At the HSE06 hybrid DFT level, AcLiO4Ti (I-4, no. 82) shows a calculated Eg (direct) of 6.17 eV, a density of 5.78 g/cm3 and an energy relative to competing phases of 66 meV/atom.

At the r2SCAN+rVV10 level, SrCaSi2P4 (I-4) shows a calculated Eg (direct) of 1.59 eV.

According to HSE06 hybrid DFT, YbZrF6 (Fm-3m) has a calculated Eg (direct) of 1.95 eV.

According to r2SCANh, AsAuO4 (C2/c, no. 15) has a calculated Eg (direct) of 3.44 eV, a density of 6.09 g/cm3 and an energy relative to competing phases of -52 meV/atom.

According to r2SCAN meta-GGA, PtAuF6 (P-1) has a calculated Eg (direct) of 0.95 eV.

According to HSE06 hybrid DFT, Li2ThSe3 (C2/m) has a calculated Eg (direct) of 2.72 eV.

According to HSE06 hybrid DFT, ordered Sc0.25Ga0.75N (Pm-3m, no. 221) has a calculated Eg (direct) of 1.32 eV.

According to HSE06 hybrid DFT, monoclinic iron(III) niobate (P2/c, no. 13) has a calculated Eg (direct) of 3.85 eV. Experimentally, it has an optical gap of 2.04 eV (monoclinic, powder, diffuse reflectance).

At the HSE06 hybrid DFT level, WOCl3 (P42/mnm) shows a calculated Eg (direct) of 1.08 eV.

According to HSE06 hybrid DFT, B3BrNa3O (I4/mmm, no. 139) has a calculated Eg (direct) of 1.67 eV.

According to HSE06 hybrid DFT, Ca4YO(BO3)3 (Cm) has a calculated Eg (direct) of 6.25 eV.

At the r2SCAN meta-GGA level, F6GdNaRb2 (I4/m, no. 87) shows a calculated Eg (direct) of 6.62 eV.

At the HSE06 hybrid DFT level, thallium tetrachlorogallate (I41/a, no. 88) shows a calculated Eg (direct) of 5.11 eV.

According to r2SCAN+U, FeInCrF6 (I-4m2) has a calculated Eg (direct) of 1.74 eV.

At the r2SCAN meta-GGA level, NbVP2S6 (C2) shows a calculated Eg (direct) of 1.31 eV.

According to HSE06 hybrid DFT, Li2AlRhS4 (P2/c) has a calculated Eg (direct) of 2.85 eV.